Calculated properties

compound; symmetry; system; theory; remark; result
BiTaO4; P-1; C substituting for O (site 2 of 8), 3.12% C; DFT-PBEsol; doubtful: two programs disagree under PBEsol; largest local magnetic moment (spin contribution) 0.953 μ_B
rhombohedral NiPtO3(11-20) surface; R-3; 5.1 Å thick; r2SCAN+rVV10; not the ground state; work function Φ 6.79 eV
monoclinic lanthanum oxyorthosilicate; P2_1/c; Hf at the La position (7-fold site), 1 out of 8; DFT-HSE06; doubtful: the result may have an error that comes from the set-up or the analysis; largest local magnetic moment (spin contribution) 0.085 μ_B
hexagonal Ti6AuAs2(10-10) surface; P-62m; 18.2 Å thick; DFT-r2SCAN; -; density of electronic states g(E) within roughly 0.2 eV on either side of the Fermi level 0.968 states/eV per atom
rhombohedral InAl5N4As2; R3; B at the Al position (site 2 of 3), 1 out of 10; DFT (LDA); doubtful: it includes the strain energy of another functional's geometry; substitutional energy 2.84 eV
HfGe; Fm-3m; (001) surface, 5.4 Å film; DFT-r2SCAN; doubtful; work function Φ 4.51 eV
Li2O; Fm-3m; Sn substituting for Li, 3.12% Sn; DFT-r2SCAN; -; "a 4.690 Å; mean dopant–neighbour distance over the 4 closest atoms 2.352 Å; ΔV_atom/V_atom 7.892 %"
monoclinic Zr3CoBi(001) surface; P2_1/m; 13.9 Å thick; DFT-HSE06; -; density of electronic states g(E) within roughly 0.2 eV on either side of the Fermi level 0.674 states/eV per atom
PdCuZn2; Fm-3m; -; MS1; -; density of electronic states g(E) within roughly 0.4 eV on either side of the Fermi level 0.309 states/eV per atom
ZnN6; P1; -; BLYP+D3; -; "calculated largest eigenvalue gap in the neighborhood of the Fermi level 3.598 eV; calculated highest occupied to lowest unoccupied eigenvalue gap 3.598 eV"
triclinic CrSi4P4; P1; neutral interstitial Si, cell size N_atoms = 36; DFT-PBEsol; -; "density of electronic states g(E) within roughly 0.4 eV on either side of the Fermi level 0.258 states/eV per atom; spin polarisation of the electronic states near the Fermi level -48.50 %; total magnetic moment per cell 4 μ_B; largest local magnetic moment (spin contribution) 1.666 μ_B"
monoclinic NaMn3O6(100) surface; C2/m; 9.4 Å thick; DFT-PBEsol; -; specific surface energy 1.09 J/m²
Al3GaS2Se4; P1; -; DFT-PBEsol; doubtful: it relaxed to a cell whose proportions differ from the given one's by over 8%; "hole effective mass (harmonic mean over directions) 1.118 m_e; Hill-averaged shear modulus G_H 20.43 GPa; Hill-averaged Young's modulus 50.42 GPa; largest normal-mode wavenumber at the simulation cell's Brillouin-zone center 476.4 cm⁻¹; ΔE_mix vs. Imm2 Ga2SSe2 and Imm2 Al2SSe2 1.675 meV/atom; Voigt-Reuss-Hill Poisson ratio ν_VRH 0.234"
monoclinic AgHS; C2/m; -; DFT-r2SCAN; -; "a 7.616 Å; unit-cell parameter b 4.390 Å; c lattice constant 6.121 Å"
cubic TaRuPt4; F-43m; -; DFT-PBEsol; -; "density of electronic states g(E) within roughly 0.4 eV on either side of the Fermi level 0.868 states/eV per atom; spin polarisation of the electronic states near the Fermi level -9.99 %; largest local magnetic moment (spin contribution) 1.081 μ_B"
rhombohedral CdInPS; R3m; -; DFT-PBEsol; -; "calculated largest eigenvalue gap in the neighborhood of the Fermi level 0.664 eV; calculated highest occupied to lowest unoccupied eigenvalue gap 0.664 eV"
tetragonal Ti3Pd5; P4/mmm; Mg at the Pd position (next to 5 Pd and 5 Ti), 1 out of 20; DFT-PBEsol; -; substitutional energy 0.56 eV
L12 titanium trialuminide; -; vanadium at the Ti position, 1 out of 8; DFT-PBEsol; -; density of electronic states g(E) within roughly 0.4 eV on either side of the Fermi level 0.600 states/eV per atom
Ta3W2Mo; Cmmm; neutral Ta-on-W antisite (site 2 of 3), 36-atom cell, from the pure elements; DFT-PBEsol; -; formation energy 0.32 eV
NaIn2I3; Immm; (001) surface, 14.3 Å film; DFT (LDA); -; ionization potential 4.90 eV
MgMoN2; P63/mmc; Au substituting for Mo, 1 in 8; BEEF-vdW; -; substitutional energy 8.79 eV
tetragonal Sc5RuPd4(110) surface; P4/mmm; 6.9 Å thick; vdW-DF-C09; doubtful: it includes the strain energy of another functional's geometry; specific surface energy 1.82 J/m²
tetragonal MnGe2; I4/mcm; Sb at the Ge position, 1 out of 16; DFT-PBEsol; -; "density of electronic states g(E) within roughly 0.4 eV on either side of the Fermi level 0.640 states/eV per atom; spin polarisation of the electronic states near the Fermi level 4.89 %; total magnetic moment per cell 11.01 μ_B; largest local magnetic moment (spin contribution) 1.558 μ_B"
tetragonal Ca2La4As3N2; I4/mmm; -; SG4; -; density of electronic states g(E) within roughly 0.4 eV on either side of the Fermi level 0.236 states/eV per atom